Calculations on potassium indium iodide (KIn₄I₅) (I4/m) with r²SCAN+rVV10 yield a computed band gap of 1.7 eV.
With HSE06, we obtain for KSr2RuO5 (Immm) a computed band gap of 2.7 eV.
Calculations on cesium beryllium titanium telluride (Cs₂BeTiTe₄) (Fddd) with r²SCAN+rVV10 yield a computed band gap of 1.3 eV.
With HSE06, we obtain for sodium cadmium palladium oxide (Na₃Cd₂PdO₆) (C2/m) a computed band gap of 0.0 eV.
With HSE06, we obtain for Li₅BrO₆ (C2/m) a computed band gap of 3.4 eV.
With HSE06, we obtain for chromium iron nitride (Cr₃Fe₂N) (P4₁2₁2) a computed band gap of 0.0 eV.
Calculations on thallium mercury fluoride (TlHg₃F₇) (C2/m) with HSE06 yield a computed band gap of 3.1 eV.
With r²SCAN+rVV10, we obtain for rubidium thallium strontium chloride (RbTlSrCl₆) (P-31c) a computed band gap of 3.1 eV.